fourth transition state in the aqueous cleavage of the Ti-N bond of Ti(OH)3-NHTi(OH)3 (a cluster model of the oxidised surface of a nitride of Ti) by H2O2 (keeping its O-O bond), 3 further explicit waters, etchant at 1 mol/L, a path on which the metal first binds the new group; at this point: Ti-N breaks and H transfer; B3LYP-D4/C-PCM; distance between the central Ti and the leaving N: 3.124 Å; imaginary-mode frequency νi (magnitude): 88 1/cm
the gas-phase reaction Ti(N(CH3)2)4 + SiH3NHSiH3 → Ti(N(SiH3)2)(N(CH3)2)3 + HN(CH3)2, second reactant: a molecular model of an imide bridge; surface modeled: silicon nitride; ωB97X-D3(BJ); interatomic distance R(Ti-N) of the newly created bond in the first product: 1.93 Å; Ti-N Mayer BO (bond formed, product 1): 0.86; Hirshfeld partial charge on the Ti atom of the first product: 0.52 e; H-N distance (new bond, second product): 1.01 Å; H–N Mayer bond order in the second product (new bond): 0.98
product complex of the gas-phase protolysis Ti(N(CH3)2)2Cl2 + HCOOH → Ti(N(CH3)2)(HCOO)Cl2 + HN(CH3)2, spin singlet; ωB97X-D3(BJ); Ti–N distance (bond broken in the reaction): 2.36 Å; MBO of the Ti–N bond that breaks in the reaction: 0.33; H–O distance (bond broken in the reaction): 2.60 Å; MBO of the H–O bond that breaks in the reaction: 0.00; Ti-O bond distance (bond that forms during the reaction): 2.12 Å; Ti-O Mayer bond order (bond formed by the reaction): 1.09
gas-phase reaction Ti(N(CH3)2)4 + SiH2Cl2 → TiH(N(CH3)2)3 + SiHCl2N(CH3)2; ωB97X-D3(BJ); distance between the Ti and N atoms of the reacting bond in the first reactant: 1.90 Å; Mayer bond order of the first reactant's reacting titanium–nitrogen bond: 0.96; Hirshfeld partial charge on the Ti atom of the first reactant: 0.51 e; second reactant's reacting Si–H bond length: 1.47 Å; Si-H Mayer BO (reacting bond, reactant 2): 0.94; Si Hirshfeld charge (reactant 2): 0.35 e
intermediate of the gas-phase ligand exchange Ti(N(CH3)2)2Cl2 + SiH2Cl2 → Ti(N(CH3)2)Cl3 + SiH2ClN(CH3)2, singlet, with both the reactant and the product bonds; ωB97X-D3(BJ); Ti–N distance (bond broken in the reaction): 2.05 Å; MBO of the Ti–N bond that breaks in the reaction: 0.65; Si–Cl distance (bond broken in the reaction): 2.16 Å; MBO of the Si–Cl bond that breaks in the reaction: 0.82; Ti-Cl bond distance (bond that forms during the reaction): 2.58 Å; Ti-Cl Mayer bond order (bond formed by the reaction): 0.48
gas-phase conversion of Ti(NH2)2Cl2 to Ti(NH2)3Cl via protonolysis by NH3 with release of HCl; ωB97X-D3(BJ); interatomic distance R(Ti-N) of the newly created bond in the first product: 1.87 Å; Ti-N Mayer BO (bond formed, product 1): 1.17; Hirshfeld partial charge on the Ti atom of the first product: 0.54 e; H-Cl distance (new bond, second product): 1.28 Å; H–Cl Mayer bond order in the second product (new bond): 0.99